Computed values

compound	symmetry	theory	remark	result
monoclinic ZrBaAs₂O₈	C2/m	r2SCAN meta-GGA	-	energy of formation -2.43 eV per atom
monoclinic BiSbSTeSe	Cm	r2SCAN+D3(BJ)	without LO-TO splitting	top optical phonon 235 cm⁻¹
monoclinic WSeTe	C2/m	r2SCAN+D3(BJ)	-	lattice constant a 14.97 Å; lattice constant b 3.357 Å; lattice constant c 6.235 Å; density 9.098 g/cm³; mean distance to the nearest neighbour 2.613 Å; β of the conventional cell 114.6 °
tetragonal Al₃Ga₄Ba	P4/mmm	r2SCAN meta-GGA	-	volume 21.6 Å³ per atom
cubic MoLiCs₂F₆	Fm-3m	mBEEF	-	largest spin moment on one atom 2.606 μB
monoclinic SnHgPbMgTe₄	P2/m	revTPSS	-	density of states within about 0.2 eV of the Fermi level 0.210 states/eV per atom
WCu2Ni	Pmmm	PET-OMat-S (machine-learned potential)	-	shear modulus (Hill average) 57.00 GPa; Young's modulus (Hill average) 155.6 GPa; Poisson's ratio (Hill average) 0.365; longitudinal speed of sound in a polycrystal 4.710 km/s; transverse speed of sound in a polycrystal 2.171 km/s; elastic Debye temperature 312.2 K
Ti2Ta2N3	I4/mmm	DFT (PBEsol)	-	lowest optical phonon at the zone centre (negative if imaginary) 123.2 cm⁻¹; resistivity from phonons at 300 K (in the basal plane) 32.20 μΩ cm; resistivity from phonons at 300 K (along c) 39.56 μΩ cm; electron-phonon coupling constant λ 0.672; electrons' mean free path at 300 K 3.614 nm